Calculated properties

Formula; Space group; Case; Method; Remark; Result
Pb4ZnSe4Te; Cm; lattice fixed to that of Pb4SnSe4Te; LAK; -; hole effective mass (harmonic mean over directions) 0.434 mₑ
Li2CdSiS2Se2; Cc; +1.5% (001) biaxial strain; DFT-r2SCAN; -; "hole effective mass (harmonic mean over directions) 0.872 mₑ; total energy per atom referenced to zero strain 2.405 meV/atom; direction-averaged in-plane stress σip (positive for tension) 1.221 GPa"
CuCdGaS3; Cc; P1 order with 71% unlike pairs; r2SCAN+D3(BJ); doubtful; hole effective mass (harmonic mean over directions) 0.423 mₑ
MgLa2TiO6; R-3; -; DFT-PBEsol; -; hole effective mass (harmonic mean over directions) 1.061 mₑ
TiSi2O6; C2; -; rSCAN; -; hole effective mass (harmonic mean over directions) 2.817 mₑ
CO2; P21/c; -; DFT-r2SCAN; -; hole effective mass (harmonic mean over directions) 3.528 mₑ
Mo2S2SeTe; P3m1; -2% biaxial strain in the (0001) plane; rev-vdW-DF2; -; "hole effective mass (harmonic mean over directions) 1.387 mₑ; total energy per atom referenced to zero strain 12.12 meV/atom; direction-averaged in-plane stress σip (positive for tension) -4.835 GPa"
K2PdF3Cl; Amm2; -; LMBJ; doubtful; hole effective mass (harmonic mean over directions) 2.912 mₑ
barium scandium bismuth oxide Ba2ScBiO6; R-3; lattice fixed to that of Pb2ScBiO6; WC; doubtful; hole effective mass (harmonic mean over directions) 1.218 mₑ
Si2CN4; Aea2; (010) biaxial strain, ε∥ = -4.5%, ε⊥ = 0; GLLB-SC; -; hole effective mass (harmonic mean over directions) 2.109 mₑ
Mg5HgS4Se2; P3m1; -1.5% (11-20) biaxial strain; MGGAC; -; "hole effective mass (harmonic mean over directions) 0.622 mₑ; median ħω of optical transitions 7.662 eV"
potassium gallium bromide KGaBr6; P1; -; DFT (LDA); doubtful; hole effective mass (harmonic mean over directions) 3.364 mₑ
NaAuCl4; C2/c; -; DFT (LDA); -; hole effective mass (harmonic mean over directions) 2.139 mₑ
bismuth scandium oxide BiScO3; R3c; -; r2SCAN+rVV10; doubtful; hole effective mass (harmonic mean over directions) 1.911 mₑ
ZnAl2Se4; R-3m; +3% biaxial strain in the (0001) plane; r2SCAN+D3(BJ); -; "hole effective mass (harmonic mean over directions) 0.769 mₑ; total energy per atom referenced to zero strain 16.66 meV/atom; direction-averaged in-plane stress σip (positive for tension) 3.705 GPa"
aluminum selenide Al2Se3; I41md; -; TASK; -; hole effective mass (harmonic mean over directions) 0.711 mₑ
barium tin oxide Ba3SnO4; Amm2; -; DFT-PBEsol; -; "hole effective mass (harmonic mean over directions) 0.661 mₑ; median ħω of optical transitions 6.257 eV"
InAl3P3Sb; Pmm2; -; MS2; doubtful; hole effective mass (harmonic mean over directions) 0.309 mₑ
β-BeO; -; uniaxial strain ε = -1% along [100]; DFT-PBEsol; -; "hole effective mass (harmonic mean over directions) 1.206 mₑ; total energy per atom referenced to zero strain 0.674 meV/atom; σ (uniaxial, tension positive) -2.605 GPa"
rubidium magnesium antimonide RbMg4Sb3; P4/mmm; uniaxial strain ε = +1% along [001]; mTASK; -; hole effective mass (harmonic mean over directions) 0.593 mₑ
H2ZnF4; C2/m; -; rev-vdW-DF2; doubtful; hole effective mass (harmonic mean over directions) 2.675 mₑ
Al4CO4; Cmc21; +2% (001) biaxial strain; DFT-PBEsol; doubtful; hole effective mass (harmonic mean over directions) 1.986 mₑ
indium vanadium oxide InVO4; I41/a; -; DFT-PBEsol; doubtful; hole effective mass (harmonic mean over directions) 1.860 mₑ
Sc2GeO4; Fd-3m; -; DFT-PBEsol; -; hole effective mass (harmonic mean over directions) 1.107 mₑ